Computed values

PET-OMAD-S (machine-learned potential) gives Sb4Se3 (R-3m) (remark: without LO-TO splitting) a maximum zone-center phonon frequency (no LO-TO splitting) of 181 1/cm.